Computed values

1. bare Ru(0001), bis(1-dimethylamino-2-propoxo)nickel adsorbed, 1.57 nm² cell: rev-vdW-DF2//r²SCAN+rVV10 (remark: this method missed its lab check on desorption; the adsorbed molecule has a nearly broken bond) molecular ΔE$_{ads}$ (negative for binding) -2.78 eV
2. clean TiN(100), (ethylcyclopentadienyl)(pyrrolyl)ruthenium adsorbed, 1.16 nm² supercell: rev-vdW-DF2//r²SCAN+rVV10 (remark: not checked against measurements; a lower, reacted state exists) molecular ΔE$_{ads}$ (negative for binding) -1.42 eV